DFT results

| Compound | Symmetry | Theory | Bulk modulus [GPa] |
|---|---|---|---|
| triclinic AlPSSe3 | P1, triclinic | DFT-PBEsol | 22 |
| rhombohedral Zn5SSe2Te2 | R3m, rhombohedral | PET-OMAD-S+D3(BJ) (machine-learned potential) | 63 |
| tetragonal YScRuAg | P4mm, tetragonal | DFT-PBEsol | 101 |
| TaNb2MoP4 | P3m1 | PET-OMAD-S (machine-learned potential) | 189 |